We ran RPBE on r2SCAN geometries on Na_Ir substitutional defect in amorphous Ir45Ta55 (mean over sites) (remark: not checked against measurements; a learned potential made the glass; only 2 sites gave a value; sites were chosen for an easy hop of the host's atom) and found that its vacancy binding energy, Eb, with a neighbouring Ir vacancy (positive if attractive) is 0.08 eV.
We ran DFT-PBEsol on the Nb_n cluster (n = 3) adsorbed on a 1T-phase SnS2 monolayer (lowest form found, including any reaction with the surface) (remark: the same calculation in r2SCAN+rVV10 missed its lab check; it reacts with the surface, and a lower structure may well be missing; the program warned about an electronic state) and found that its average binding energy per atom of the supported cluster, free-atom reference (positive = bound) is 8.05 eV.
We ran LAK + Landauer transport on the Mo-decorated Σ9 (114)[1-10] symmetric tilt grain boundary in fcc Rh (substituting for Rh, 3.26 solute atoms per nm²) (remark: the same calculation in r2SCAN missed its lab check on pure metals' clean boundaries; may not be converged) and found that its ΔγGB (specific resistance change from the clean GB) is 0.075 fΩ m², its resistance-area product is 0.474 fΩ m², its 1 − T̄ (T̄ = mean electron transmission probability) is 53.1 % and its Landauer conductance per unit cross-sectional area is 1.120 ×10¹⁵ S/m².
When the aqueous-phase reaction of Si(OH)3-OH with F⁻ that breaks the Si–O bond (6 further explicit waters, etchant at 1 mol/L, associative path) is calculated with r2SCAN-D4/SMD//B3LYP-D4 (remark: this method missed its lab check; the change with temperature is unreliable), the decadic logarithm of the Eyring–Polanyi rate per bond in s⁻¹ at 80 °C with etchant at 1 mol dm⁻³ is 2.9.
When a single C atom inserted into amorphous Ta36Si14N50 (in one cell, at the highest saddle of the easiest endless path, with nearby atoms Si 1.84, Ta 2.03, Ta 2.11, Ta 2.37 Å away, without zero-point energy) is calculated with PBEsol on rescaled r2SCAN geometries (remark: not checked against measurements; a most stable site has a host atom moved to another place, and a lower one may have been missed; for H in metallic glasses such barriers are mostly above the measured ones; a learned potential made the glass), the energy barrier to diffusion E_diff is 2.85 eV.
We ran optB86b-vdW on the bilayer with PtSe2 below and SnSSe above, AbC AcB stacking, SnSSe layered Se-Sn-S from the bottom (sites lettered from the bottom, anions in capitals, strained to a common lattice) (remark: not checked against measurements) and found that its energy of the valence band top measured from the vacuum level above is -5.859 eV and its conduction band edge with respect to the vacuum level above the slab is -5.607 eV.
When the reaction H2O2* → OOH* + H* on Ir(111) precovered with 1.9 (EtCp) per nm² (1.61 nm² cell) is calculated with rev-vdW-DF2, the TS O···H distance (bond cleavage) is 1.36 angstrom, the TS imaginary mode frequency with a frozen slab (absolute value) is 1068 cm-1, the net QTAIM charge on the adsorbate in the transition state is -0.30 e and the E_ZPE(TS) − E_ZPE(IS) is -0.17 eV.
When a Sr-for-Hf substitution complexed with a Ti-for-Hf substitution in HfZrO4 (Pc, No. 7) (polar orthorhombic phase, Hf and Zr in alternate (001) planes, charge -1, spin 1/2, about C1 symmetry, nucleus: Hf with 7 O at 2.04 to 2.27 Å, 3.14 Å from the atom with the most spin) is calculated with DFT-HSE06 (remark: this charge is never the stable one; the isotropic part lacks core polarization), the isotropic component of the ¹⁷⁷Hf hyperfine tensor is -5.60 MHz and the ¹⁷⁷Hf anisotropic hyperfine parameter b (A∥ = a + 2b) is -0.24 MHz.